Simulation summary

According to PBEsol+D3(BJ), Ge₂PbSiN₄O₂ [P1] has a hole effective mass (harmonic mean over directions) of 1.720 m_e.
At the PBE level, a NbMo₂(0001) slab [P3̄m1] (14.0 Å thick) shows a density of states within about 0.2 eV of the Fermi energy of 0.820 states/eV per atom.
According to AM05, a neutral vacancy on the Si sublattice (V_Si) (next to 2 Hf, 9 Si and 3 Ti) in HfZrTi₂Si₈ [C222] (36-atom supercell) has a density of states within about 0.4 eV of the Fermi energy of 0.418 states/eV per atom.
At the rSCAN level, ordered AlSb₀.₂₅As₀.₇₅ [P4̄3m] (remark: doubtful: it includes the strain energy of another functional's geometry) shows a formation energy per atom of -0.52 eV/atom.
According to PBEsol, a Hf dopant on a Ti site (Hf_Ti) in TiW [Cmmm] (1 out of 16) has a substitution energy E_sub of 0.45 eV.
According to r2SCAN, a 2D form of Bi₂InSbTe₆ (remark: doubtful) has a conduction band minimum below the vacuum level of 4.52 eV.
According to MACE-MPA-0 (machine-learned potential), a CoPdSi₂(100) slab [P2₁] (13.9 Å thick) has a surface energy σ of 1.10 J m⁻².
At the SCAN level, a sheet of Hf2SnS3Se3 shows a valence band maximum below the vacuum level of 6.24 eV.
At the r2SCAN level, a neutral Zn vacancy (site 4 of 5) in Zn5S3Se2 [Cm] (30-atom cell, from the pure elements) (remark: doubtful: it includes the strain energy of another functional's geometry) shows a defect formation enthalpy ΔHf of 4.24 eV.
According to HSE06@PBE, a CdHg₂Zn₂Te₅(010) slab [Cm] (4.4 Å thick) has a calculated smallest valence-to-conduction band gap at the same k-point of 2.553 eV.
According to r2SCAN, an Al dopant on a Ge site (Al_Ge) in GeSi₄C [P3m1] (1 out of 4) has a lattice parameter a of 3.598 Å, a c of 9.155 Å, an average distance from the dopant atom to the nearest neighboring atom of 1.974 Å and an atomic volume change ΔΩ/Ω0 of -0.599 %.
At the r2SCAN+D3(BJ) level, the (100) surface of BaSi [Cmcm] (5.0 Å film) shows a work function of 2.34 eV.
According to PET-OMat-S (machine-learned potential), the neutral Li interstitial (Liᵢ) in GaAl₂As₃ [Imm2] (30 atoms per supercell, pure elements as reference) has a defect formation enthalpy ΔHf of -0.29 eV.
At the PBE level, a neutral Ga-on-Sc antisite in ScGaN2 [R-3m] (28-atom cell, from the pure elements) shows a defect formation enthalpy ΔHf of 3.74 eV.
At the PBEsol level, an ordered Ta₀.₅Nb₀.₅N(100) slab [Imm2] (7.3 Å thick) shows a surface energy σ of 3.32 J m⁻².
At the LDA level, a neutral vacancy on the Te sublattice (V_Te) (site 8 of 9) in a sheet of Bi₂Sb₄Te₉ (30 atoms per supercell, pure elements as reference) (remark: doubtful: it includes the strain energy of another functional's geometry) shows a defect formation enthalpy ΔHf of 1.37 eV.
According to PBE+D3(BJ), Pb substituting for In in beta-InSe [P63/mmc] (1 in 16) (remark: doubtful: the moment doesn't fit the electron count, so bands are partly filled on this k-mesh) has a M_tot per cell of 0.752 μ_B and a largest on-site spin moment of 0.106 μ_B.
At the PBEsol level, a LiSi₂N₃(110) slab [Cmc2₁] (13.8 Å thick) shows a conduction band minimum below the vacuum level of 1.87 eV.
According to RPBE, an alpha-GeTe(112̄0) slab [R3m] (4.2 Å thick) has a valence band maximum below the vacuum level of 4.71 eV.
At the PBE+D3(BJ) level, a sheet of Sb2S3 [R-3m] (3 layers) (remark: doubtful) shows a hole effective mass (harmonic mean over directions) of 1.656 m_e.
According to r2SCAN, the (001) surface of PdSbTe [P213] (13.3 Å film) has a density of states within about 0.2 eV of the Fermi energy of 0.410 states/eV per atom.
At the HSE06@PBE level, the (010) surface of LiC [Immm] (7.2 Å film) shows a calculated smallest valence-to-conduction band gap at the same k-point of 4.042 eV.
At the PBE level, the (111) surface of L12 MnNi3 [Pm-3m] (4.0 Å film) shows a calculated band gap of 0.00 eV. Experiment gives bulk MnNi3 (ordered fcc, Pm-3m) a band gap of 0 eV (metallic, no gap).
At the PBE level, a CuSn₄(110) slab [Ccce] (5.6 Å thick) shows a work function of 4.26 eV.